First-principles data

With r2SCAN+rVV10, we obtain for BiInO2 (P63/mmc) a crystallographic density Dx of 8.90 g/cm3, an energy above the convex hull of competing phases of 59 meV atom⁻¹, an E_coh of 4.14 eV/atom and a N(EF) of 0.13 per eV per atom.
Calculations on CaSn2Se4F2 (P-3m1) with DFT-r2SCAN yield an atomic volume of 23.6 Å³/atom.